MgZn2S2Se (space group P3m1, No. 156), (11-20) face, 7.8 Å thick film; PBEsol; electron affinity: 3.56 eV
ordered Sr0.5Ca0.5H2, (010) thin film, ~14 Å thick, indexed on the ordered crystal's axes, outermost H replaced by F; HSE06; electron affinity: 0.97 eV
ordered CdSe0.5Te0.5 (space group P3m1, No. 156), (11-20) face, 6.8 Å thick film; revPBE; electron affinity: 3.76 eV
PbSiCTe (space group R3m, No. 160), nanosheet, N = 2 layers; rVV10 (remark: doubtful); electron affinity: 4.04 eV
Al3As2Bi (space group I-4m2, No. 119), (100) face, 10.4 Å thick film; HSE06@PBE; electron affinity: 4.20 eV
InGa2As3 (space group Cmc21, No. 36), (110) face, 12.0 Å thick film; PBE; electron affinity: 3.96 eV
H4MgCdO4 (space group C2/m, No. 12), nanosheet, N = 2 layers; PBEsol+D3(BJ); electron affinity: 1.38 eV
zinc-blende cadmium monoxide, (110) face, 5.4 Å thick film; PBE+D3; electron affinity: 4.73 eV